Calculated properties

When N on O's site next to N on O's site in monoclinic HfO2 (space group P21/c) (in its lowest form at each charge) is calculated with HSE06 hybrid DFT (remark: an unsure charge correction; not checked against measurements), the pressure coefficient of the (+4/+3) transition level relative to the valence band maximum is -26 meV/GPa and the linear pressure coefficient of E_CBM − ε(+4/+3) is 27 meV/GPa.

When Mg on Al's site next to Sr on La's site in rhombohedral LaAlO3 (space group R-3c) (in its lowest form at each charge) is calculated with DD-r2SCAN (remark: rough, as the host's stress is far from linear; the pair may not be bound; not checked against measurements), the pressure coefficient of the (0/-2) transition level relative to the valence band maximum is -12 meV/GPa and the linear pressure coefficient of E_CBM − ε(0/-2) is 4 meV/GPa.